formula, symmetry, system, functional, remark, energy of formation [eV/atom]
monoclinic HfZr₂N₃, #11, -, r²SCAN, -, -1.93
monoclinic Au₃Zn₅Cu₃, #8, -, r²SCAN, -, -0.16
tetragonal strontium orthostannate, #138, -, r²SCAN+rVV10, -, -2.72
monoclinic BaRhPdBi₂, #11, -, r²SCAN, doubtful: it includes the strain energy of another functional's geometry, -0.61
monoclinic PdAgF₄, #14, -, SevenNet-l3i5 (machine-learned potential), -, -1.26
orthorhombic MnRe₃Al₂, #38, -, LDA, doubtful: it includes the strain energy of another functional's geometry, -0.22
AsSeCl, P3m1, "sheet, 1 layer", r²SCAN+D3(BJ), -, -0.35
Be2GeSiAsP3, P1, -, vdW-DF-cx, doubtful: it includes the strain energy of another functional's geometry, -0.30
tetragonal SnGe₂SiS₈, #81, -, PBEsol, -, -0.42
monoclinic SnSi₃Ge₂C₂, #6, -, PBEsol, -, 0.46
tetragonal Pt₃Cu, #123, -, r²SCAN+SOC, doubtful: it includes the strain energy of another functional's geometry, -0.07
YScGe2, Pmc21, -, PET-MAD-S 1.6 (machine-learned potential), -, -0.92